Simulation summary

1. SnGe2O6 (C2/c, no. 15): AMSET (on r²SCAN's bands) mobility of electrons in the cell 82.4 cm²/(V s), mobility of holes in the cell 2.5 cm²/(V s)
2. VRb2O3(001) surface (Cmcm, no. 63): DFT-r2SCAN surface energy 0.37 J/m2
3. MnAl2Te4 (I-42m), (001) surface: r²SCAN+rVV10 ionization energy 5.11 eV
4. MoTiN2 (Pmmn, no. 59): DFT-r2SCAN shear modulus 216 GPa, Young's modulus 532 GPa